First-principles data

SrPdIn4 (Cmcm) by r2SCAN meta-GGA → plasma frequency 4.97 eV, rms Fermi velocity 8.12 ×10⁵ m/s, resistivity times mean free path 17.3 ×10⁻¹⁶ Ω m², lowest plasma frequency 4.17 eV, highest plasma frequency 5.77 eV, resistivity times mean free path along best axis 13.1 ×10⁻¹⁶ Ω m²
A15 Mo$_3$Pt by r2SCAN meta-GGA → plasma frequency 4.82 eV, rms Fermi velocity 3.80 ×10⁵ m/s, resistivity times mean free path 9.60 ×10⁻¹⁶ Ω m²
Mg2AuZn3 (Fmmm) by r2SCAN meta-GGA → plasma frequency 7.21 eV, rms Fermi velocity 11.6 ×10⁵ m/s, resistivity times mean free path 11.3 ×10⁻¹⁶ Ω m², lowest plasma frequency 7.13 eV, highest plasma frequency 7.30 eV, resistivity times mean free path along best axis 11.2 ×10⁻¹⁶ Ω m²
InY$_2$Zr (P4/mmm) by r2SCAN meta-GGA → plasma frequency 2.25 eV, rms Fermi velocity 2.89 ×10⁵ m/s, resistivity times mean free path 31.3 ×10⁻¹⁶ Ω m², lowest plasma frequency 1.97 eV, highest plasma frequency 2.72 eV, resistivity times mean free path along best axis 22.8 ×10⁻¹⁶ Ω m²
GaGe$_3$Sr$_4$ (Pmm2) by r2SCAN meta-GGA → plasma frequency 2.22 eV, rms Fermi velocity 4.63 ×10⁵ m/s, resistivity times mean free path 49.7 ×10⁻¹⁶ Ω m², lowest plasma frequency 0.49 eV, highest plasma frequency 2.95 eV, resistivity times mean free path along best axis 28.4 ×10⁻¹⁶ Ω m²
Ni$_3$Zn (Pm$\bar{3}$m) by r2SCAN meta-GGA → plasma frequency 5.60 eV, rms Fermi velocity 4.60 ×10⁵ m/s, resistivity times mean free path 8.48 ×10⁻¹⁶ Ω m², spin polarisation of current 20 %
Mn$_3$SiW$_2$ (P6$_3$/mmc) by r2SCAN meta-GGA → plasma frequency 1.92 eV, rms Fermi velocity 1.99 ×10⁵ m/s, resistivity times mean free path 28.8 ×10⁻¹⁶ Ω m², lowest plasma frequency 1.79 eV, highest plasma frequency 2.17 eV, resistivity times mean free path along best axis 23.4 ×10⁻¹⁶ Ω m²
Al$_4$Ga$_3$Sr (P4/mmm) by r2SCAN meta-GGA → plasma frequency 4.67 eV, rms Fermi velocity 9.83 ×10⁵ m/s, resistivity times mean free path 24.7 ×10⁻¹⁶ Ω m², lowest plasma frequency 2.16 eV, highest plasma frequency 5.52 eV, resistivity times mean free path along best axis 18.7 ×10⁻¹⁶ Ω m²
Hf3NiZn2Al3 (P-62m) by r2SCAN meta-GGA → plasma frequency 3.04 eV, rms Fermi velocity 4.27 ×10⁵ m/s, resistivity times mean free path 23.3 ×10⁻¹⁶ Ω m², lowest plasma frequency 2.98 eV, highest plasma frequency 3.07 eV, resistivity times mean free path along best axis 23.2 ×10⁻¹⁶ Ω m²
La2Pt3Zn6 (P-62m) by r2SCAN meta-GGA → plasma frequency 4.01 eV, rms Fermi velocity 5.40 ×10⁵ m/s, resistivity times mean free path 17.8 ×10⁻¹⁶ Ω m², lowest plasma frequency 3.45 eV, highest plasma frequency 4.94 eV, resistivity times mean free path along best axis 11.3 ×10⁻¹⁶ Ω m²
AlCu$_2$Fe (P4/mmm) by r2SCAN meta-GGA → plasma frequency 4.06 eV, rms Fermi velocity 3.91 ×10⁵ m/s, resistivity times mean free path 14.0 ×10⁻¹⁶ Ω m², lowest plasma frequency 2.15 eV, highest plasma frequency 4.73 eV, resistivity times mean free path along best axis 11.0 ×10⁻¹⁶ Ω m²
Fe$_2$Hf$_2$Zr$_3$ (C2/m) by r2SCAN meta-GGA → plasma frequency 2.72 eV, rms Fermi velocity 2.32 ×10⁵ m/s, resistivity times mean free path 16.8 ×10⁻¹⁶ Ω m², lowest plasma frequency 2.03 eV, highest plasma frequency 3.29 eV, resistivity times mean free path along best axis 12.0 ×10⁻¹⁶ Ω m²